bare Al(111) substrate, ordered monolayer of the phosphonic acid C4H11O3P (R-PO(OH)2 → RPO3H* + ½ H2, R = butyl), 3.63 molecules per nm², 1 per cell by r²SCAN+rVV10 on rev-vdW-DF2 geometries (remark: not checked against measurements) -> work function of the uncoated surface 4.17 eV
bare Ir(111) substrate, ordered monolayer of the amine C12H27N (R-NH2 → RNH2*, R = dodecyl), 5.24 molecules per nm², 1 per cell by rev-vdW-DF2 (remark: not checked against measurements) -> work function of the uncoated surface 5.79 eV